Calculated properties

## ScRuB4 (space group Pbam)
r²SCAN results
heat of formation: -0.68 eV per atom